Calculated properties

Within r2SCAN meta-GGA, GaP:C (F-43m, N_C = 7.7×10²⁰ cm⁻³, 3.12% of P sites) (r2SCAN cell size and shape kept as before doping, periodically spaced neutral dopants, local point group -43m) (remark: not checked against measurements) is found to have a mean C nearest-neighbour bond length of 2.039 Å, a shift of C away from its nominal lattice site of 0.00 Å and a mean undoped-host bond length at the substitution site of 2.361 Å.